Simulation summary

| Formula | System | Functional | Remark | Length of the shortest silicon–oxygen bond [angstrom] | Maximum bond distance r_max(Si–O) [angstrom] | Si–O bond length to the adsorbate [angstrom] |
|---|---|---|---|---|---|---|
| (0001) surface of α-quartz (SiO2) with 9.7 geminal silanol groups per nm² | surface Si atom (bonded to 3 O, and to O of the adsorbate; 0.6 Å below the adsorbate-free surface's top heavy atom) beside adsorbed atomic O, coverage 0.70 per nm² | r2SCAN+rVV10 | at best metastable, as a reacted form is lower; a bond of the surface opens | 1.61 | 1.63 | 1.67 |